Calculated properties

copper magnesium indium telluride (CuMg₂InTe₄) (I-42m)
functional: r2SCAN+rVV10
shear modulus μ: 16 GPa
E: 44 GPa

MgCoIn₂ intermetallic (P4₂/mnm)
functional: PBEsol
shear modulus μ: 44 GPa
E: 113 GPa

manganese iron oxide (MnFe₃O₅) (Cmcm)
functional: r2SCAN+U
shear modulus μ: 64 GPa
E: 172 GPa

Ti3Be2C4 (R-3m)
functional: r2SCAN
shear modulus μ: 212 GPa
E: 496 GPa

lanthanum nickel silicide (LaNi₂Si₂) (I4/mmm)
functional: r2SCAN
shear modulus μ: 64 GPa
E: 164 GPa

FeSi-type osmium monosilicide
functional: r2SCAN
shear modulus μ: 88.1 GPa
E: 234 GPa

Cu₆HfTaTe₇I (Cm)
functional: r2SCAN+rVV10
shear modulus μ: 23 GPa
E: 56 GPa

lanthanum tungsten oxide (La₂W₂O₉) (I2₁3)
functional: r2SCAN
shear modulus μ: 45 GPa
E: 121 GPa

ordered ZnZr₀.₉₃₇₅Ti₀.₀₆₂₅N₂ (P3m1)
functional: r2SCAN
shear modulus μ: 87 GPa
E: 228 GPa

LiSiB (F-43m)
functional: r2SCAN
shear modulus μ: 143 GPa
E: 308 GPa

barium tin vanadium oxide (BaSnV₂O₇) (Pc)
functional: r2SCAN+rVV10
shear modulus μ: 20 GPa
E: 51 GPa

Y₃Zr₉Pt₉Au₃Sb₁₆ (P1)
functional: r2SCAN
shear modulus μ: 49 GPa
E: 130 GPa